Calculated properties

| compound | system | theory | remark | mean length of the bonds involved in the stretch [angstrom] |
|---|---|---|---|---|
| Si(100)-(2×1):H with one H bonded to each Si of every dimer | band of the antisymmetric C-H stretch of CH3 bonded to O (6 modes per cell) at the reacting site after the step Si-H* + Hf(OMe)4 → Si-Hf(OMe)3* + MeOH, 1.2 nm² cell | PBEsol | the product may have lower forms | 1.106 |